Computed values

Q: What does scalar-relativistic ωB97M-V give for an isolated pair of neutral Ge and Tl atoms (lowest electronic state found, relative to the separate atoms) (remark: not checked against measurements)?
A: The interaction energy (0.8 Å apart) is 564.0 eV, the interaction energy (0.9 Å apart) is 349.1 eV and the interaction energy (1 Å apart) is 218.1 eV.

Task: estimate the scalar-relativistic MP2 result for an isolated pair of neutral Mo and I atoms (lowest electronic state found, relative to the separate atoms) (remark: not checked against measurements).
Answer: interaction energy (0.35 Å apart) 8585.8 eV, interaction energy (0.4 Å apart) 5908.3 eV, interaction energy (0.45 Å apart) 4255.8 eV, interaction energy (0.5 Å apart) 3168.8 eV, interaction energy (0.6 Å apart) 1822.8 eV and interaction energy (0.7 Å apart) 1055.8 eV

Task: estimate the scalar-relativistic MP2 result for an isolated neutral As–As atom pair (lowest-energy electronic solution found, vs. two non-interacting atoms) (remark: not checked against measurements).
Answer: interaction energy (1.3 Å apart) 28.19 eV, interaction energy (1.4 Å apart) 16.39 eV, interaction energy (1.5 Å apart) 8.526 eV, interaction energy (1.6 Å apart) 3.360 eV, interaction energy (1.8 Å apart) -1.948 eV and interaction energy (2 Å apart) -3.620 eV

Task: estimate the scalar-relativistic PBE0 result for an isolated pair of neutral Ge and Se atoms (lowest electronic state found, relative to the separate atoms) (remark: not checked against measurements).
Answer: interaction energy (0.6 Å apart) 972.0 eV, interaction energy (0.7 Å apart) 554.0 eV, interaction energy (0.8 Å apart) 313.5 eV, interaction energy (0.9 Å apart) 186.0 eV, interaction energy (1 Å apart) 114.8 eV and interaction energy (1.1 Å apart) 72.34 eV

Q: What does scalar-relativistic r2SCAN give for a pair of neutral Co and Ag atoms in vacuum (lowest-energy electronic solution found, vs. two non-interacting atoms) (remark: not checked against measurements)?
A: The interaction energy (0.3 Å apart) is 8082.3 eV, the interaction energy (0.35 Å apart) is 5431.9 eV, the interaction energy (0.4 Å apart) is 3773.8 eV, the interaction energy (0.45 Å apart) is 2710.6 eV, the interaction energy (0.5 Å apart) is 1989.0 eV and the interaction energy (0.6 Å apart) is 1045.8 eV.

Task: estimate the scalar-relativistic Hartree-Fock result for an isolated pair of neutral Li and Bi atoms (lowest electronic state found, relative to the separate atoms) (remark: not checked against measurements; lacks spin-orbit coupling, which matters here).
Answer: interaction energy (2.2 Å apart) 0.303 eV and interaction energy (2.4 Å apart) -0.236 eV

Q: What does scalar-relativistic PBE0 give for a pair of neutral W and Re atoms in vacuum (lowest-energy electronic solution found, vs. two non-interacting atoms) (remark: not checked against measurements)?
A: The interaction energy (1 Å apart) is 269.2 eV.

Q: What does scalar-relativistic CCSD(T) give for a pair of neutral Ti and Pt atoms in vacuum (lowest-energy electronic solution found, vs. two non-interacting atoms) (remark: not checked against measurements)?
A: The interaction energy (0.8 Å apart) is 399.3 eV and the interaction energy (0.9 Å apart) is 235.4 eV.

Q: What does scalar-relativistic Hartree-Fock give for a pair of neutral Zr and Cs atoms in vacuum (lowest-energy electronic solution found, vs. two non-interacting atoms) (remark: not checked against measurements)?
A: The interaction energy (1.4 Å apart) is 68.77 eV, the interaction energy (1.5 Å apart) is 48.82 eV, the interaction energy (1.6 Å apart) is 34.90 eV, the interaction energy (1.8 Å apart) is 18.00 eV, the interaction energy (2 Å apart) is 9.361 eV and the interaction energy (2.2 Å apart) is 4.942 eV.

Q: What does scalar-relativistic MP2 give for a pair of neutral Ar and Ba atoms in vacuum (lowest-energy electronic solution found, vs. two non-interacting atoms) (remark: not checked against measurements)?
A: The interaction energy (4 Å apart) is 0.040 eV.

Task: estimate the scalar-relativistic MP2 result for an isolated neutral Cs–Cs atom pair (lowest-energy electronic solution found, vs. two non-interacting atoms) (remark: not checked against measurements).
Answer: interaction energy (2.6 Å apart) 2.933 eV, interaction energy (2.8 Å apart) 1.648 eV, interaction energy (3 Å apart) 0.920 eV, interaction energy (3.25 Å apart) 0.409 eV, interaction energy (3.5 Å apart) 0.286 eV and interaction energy (3.75 Å apart) 0.081 eV

Task: estimate the scalar-relativistic PBE0 result for a pair of neutral La and Hf atoms in vacuum (lowest-energy electronic solution found, vs. two non-interacting atoms) (remark: not checked against measurements).
Answer: interaction energy (0.4 Å apart) 8568.9 eV, interaction energy (0.45 Å apart) 5902.7 eV, interaction energy (0.5 Å apart) 4208.0 eV, interaction energy (0.6 Å apart) 2289.4 eV, interaction energy (0.7 Å apart) 1302.5 eV and interaction energy (0.8 Å apart) 771.1 eV

Task: estimate the scalar-relativistic Hartree-Fock result for a pair of neutral Hg and Pb atoms in vacuum (lowest-energy electronic solution found, vs. two non-interacting atoms) (remark: not checked against measurements; lacks spin-orbit coupling, which matters here).
Answer: interaction energy (2 Å apart) 6.737 eV, interaction energy (2.2 Å apart) 2.943 eV, interaction energy (2.4 Å apart) 1.230 eV, interaction energy (2.6 Å apart) 0.463 eV and interaction energy (2.8 Å apart) 0.131 eV

Task: estimate the scalar-relativistic PBE0 result for a pair of neutral Re and Pt atoms in vacuum (lowest-energy electronic solution found, vs. two non-interacting atoms) (remark: not checked against measurements).
Answer: interaction energy (0.45 Å apart) 7682.1 eV, interaction energy (0.5 Å apart) 5380.8 eV, interaction energy (0.6 Å apart) 2731.6 eV, interaction energy (0.7 Å apart) 1499.6 eV, interaction energy (0.8 Å apart) 858.6 eV and interaction energy (0.9 Å apart) 505.3 eV

Q: What does scalar-relativistic LDA give for a pair of neutral He and Bi atoms in vacuum (lowest-energy electronic solution found, vs. two non-interacting atoms) (remark: not checked against measurements; lacks spin-orbit coupling, which matters here)?
A: The interaction energy (1.2 Å apart) is 12.05 eV, the interaction energy (1.3 Å apart) is 8.021 eV, the interaction energy (1.4 Å apart) is 5.434 eV, the interaction energy (1.5 Å apart) is 3.776 eV, the interaction energy (1.6 Å apart) is 2.717 eV and the interaction energy (1.8 Å apart) is 1.633 eV.

Task: estimate the scalar-relativistic PBE0 result for a pair of neutral Cl and Se atoms in vacuum (lowest-energy electronic solution found, vs. two non-interacting atoms) (remark: not checked against measurements).
Answer: interaction energy (1.8 Å apart) -1.263 eV and interaction energy (2 Å apart) -2.687 eV

Task: estimate the scalar-relativistic CCSD(T) result for an isolated pair of neutral P and S atoms (lowest electronic state found, relative to the separate atoms) (remark: not checked against measurements).
Answer: interaction energy (0.125 Å apart) 12000.4 eV, interaction energy (0.15 Å apart) 8769.4 eV, interaction energy (0.2 Å apart) 5075.2 eV, interaction energy (0.25 Å apart) 3189.9 eV, interaction energy (0.3 Å apart) 2157.9 eV and interaction energy (0.35 Å apart) 1560.3 eV

Task: estimate the scalar-relativistic PBE0 result for a pair of neutral S and Se atoms in vacuum (lowest-energy electronic solution found, vs. two non-interacting atoms) (remark: not checked against measurements).
Answer: interaction energy (0.5 Å apart) 1087.0 eV, interaction energy (0.6 Å apart) 600.8 eV, interaction energy (0.7 Å apart) 352.8 eV, interaction energy (0.8 Å apart) 221.5 eV, interaction energy (0.9 Å apart) 144.9 eV and interaction energy (1 Å apart) 95.68 eV

Q: What does scalar-relativistic LDA give for an isolated pair of neutral H and Cd atoms (lowest electronic state found, relative to the separate atoms) (remark: not checked against measurements)?
A: The interaction energy (1.2 Å apart) is 2.004 eV, the interaction energy (1.3 Å apart) is 0.628 eV, the interaction energy (1.4 Å apart) is -0.216 eV and the interaction energy (1.5 Å apart) is -0.707 eV.

Task: estimate the scalar-relativistic PBE0 result for an isolated pair of neutral B and Zn atoms (lowest electronic state found, relative to the separate atoms) (remark: not checked against measurements).
Answer: interaction energy (0.1 Å apart) 10545.9 eV, interaction energy (0.125 Å apart) 7328.1 eV, interaction energy (0.15 Å apart) 5313.4 eV, interaction energy (0.2 Å apart) 3018.4 eV, interaction energy (0.25 Å apart) 1856.8 eV and interaction energy (0.3 Å apart) 1223.0 eV

Q: What does scalar-relativistic CCSD(T) give for an isolated pair of neutral Nb and Sb atoms (lowest electronic state found, relative to the separate atoms) (remark: not checked against measurements)?
A: The interaction energy (0.4 Å apart) is 5678.7 eV, the interaction energy (0.45 Å apart) is 4062.2 eV, the interaction energy (0.5 Å apart) is 3014.6 eV, the interaction energy (0.6 Å apart) is 1740.1 eV, the interaction energy (0.7 Å apart) is 1019.0 eV and the interaction energy (0.8 Å apart) is 604.9 eV.

Task: estimate the scalar-relativistic LDA result for a pair of neutral Kr and In atoms in vacuum (lowest-energy electronic solution found, vs. two non-interacting atoms) (remark: not checked against measurements).
Answer: interaction energy (1.3 Å apart) 61.55 eV, interaction energy (1.4 Å apart) 42.31 eV, interaction energy (1.5 Å apart) 29.23 eV, interaction energy (1.6 Å apart) 20.25 eV, interaction energy (1.8 Å apart) 9.748 eV and interaction energy (2 Å apart) 4.677 eV

Task: estimate the scalar-relativistic PBE0 result for a pair of neutral Ni and Ge atoms in vacuum (lowest-energy electronic solution found, vs. two non-interacting atoms) (remark: not checked against measurements).
Answer: interaction energy (0.25 Å apart) 9268.5 eV, interaction energy (0.3 Å apart) 6055.5 eV, interaction energy (0.35 Å apart) 4097.5 eV, interaction energy (0.4 Å apart) 2757.9 eV, interaction energy (0.45 Å apart) 1917.7 eV and interaction energy (0.5 Å apart) 1379.9 eV

Task: estimate the scalar-relativistic PBE0 result for an isolated pair of neutral I and Hf atoms (lowest electronic state found, relative to the separate atoms) (remark: not checked against measurements).
Answer: interaction energy (0.4 Å apart) 8287.5 eV, interaction energy (0.45 Å apart) 5707.4 eV, interaction energy (0.5 Å apart) 4060.4 eV, interaction energy (0.6 Å apart) 2208.1 eV, interaction energy (0.7 Å apart) 1260.7 eV and interaction energy (0.8 Å apart) 745.0 eV

Q: What does scalar-relativistic ωB97M-V give for a pair of neutral Na and Br atoms in vacuum (lowest-energy electronic solution found, vs. two non-interacting atoms) (remark: not checked against measurements)?
A: The interaction energy (0.2 Å apart) is 7403.8 eV, the interaction energy (0.25 Å apart) is 4670.3 eV, the interaction energy (0.3 Å apart) is 3062.6 eV, the interaction energy (0.35 Å apart) is 2080.2 eV, the interaction energy (0.4 Å apart) is 1461.9 eV and the interaction energy (0.45 Å apart) is 1062.1 eV.

Q: What does scalar-relativistic Hartree-Fock give for a pair of neutral Y and Bi atoms in vacuum (lowest-energy electronic solution found, vs. two non-interacting atoms) (remark: not checked against measurements; lacks spin-orbit coupling, which matters here)?
A: The interaction energy (1.1 Å apart) is 202.7 eV, the interaction energy (1.2 Å apart) is 138.7 eV, the interaction energy (1.3 Å apart) is 96.48 eV, the interaction energy (1.4 Å apart) is 67.50 eV, the interaction energy (1.5 Å apart) is 47.50 eV and the interaction energy (1.6 Å apart) is 33.62 eV.

Task: estimate the scalar-relativistic MP2 result for a pair of neutral Co and Kr atoms in vacuum (lowest-energy electronic solution found, vs. two non-interacting atoms) (remark: not checked against measurements).
Answer: interaction energy (0.8 Å apart) 298.7 eV, interaction energy (0.9 Å apart) 174.0 eV, interaction energy (1 Å apart) 105.8 eV, interaction energy (1.1 Å apart) 66.49 eV, interaction energy (1.2 Å apart) 42.05 eV and interaction energy (1.3 Å apart) 26.63 eV

Task: estimate the scalar-relativistic MP2 result for a pair of neutral Li and Be atoms in vacuum (lowest-energy electronic solution found, vs. two non-interacting atoms) (remark: not checked against measurements).
Answer: interaction energy (0.05 Å apart) 2667.4 eV, interaction energy (0.07 Å apart) 1733.9 eV, interaction energy (0.1 Å apart) 1069.9 eV, interaction energy (0.125 Å apart) 779.2 eV, interaction energy (0.15 Å apart) 596.2 eV and interaction energy (0.2 Å apart) 382.4 eV

Task: estimate the scalar-relativistic r2SCAN result for a pair of neutral Al and Xe atoms in vacuum (lowest-energy electronic solution found, vs. two non-interacting atoms) (remark: not checked against measurements).
Answer: interaction energy (3.25 Å apart) 0.019 eV and interaction energy (3.5 Å apart) -0.021 eV

Task: estimate the scalar-relativistic CCSD(T) result for a pair of neutral Fe and Os atoms in vacuum (lowest-energy electronic solution found, vs. two non-interacting atoms) (remark: not checked against measurements; lacks spin-orbit coupling, which matters here).
Answer: interaction energy (1 Å apart) 134.2 eV, interaction energy (1.1 Å apart) 79.14 eV, interaction energy (1.2 Å apart) 45.89 eV and interaction energy (1.3 Å apart) 26.15 eV

Task: estimate the scalar-relativistic MP2 result for a pair of neutral P and Co atoms in vacuum (lowest-energy electronic solution found, vs. two non-interacting atoms) (remark: not checked against measurements; less sure, as one determinant describes the pair poorly).
Answer: interaction energy (1.8 Å apart) -1.369 eV

Q: What does scalar-relativistic PBE0 give for an isolated pair of neutral Rh and In atoms (lowest electronic state found, relative to the separate atoms) (remark: not checked against measurements)?
A: The interaction energy (0.8 Å apart) is 602.2 eV, the interaction energy (0.9 Å apart) is 373.5 eV, the interaction energy (1 Å apart) is 240.5 eV, the interaction energy (1.1 Å apart) is 156.6 eV, the interaction energy (1.2 Å apart) is 102.3 eV and the interaction energy (1.3 Å apart) is 66.36 eV.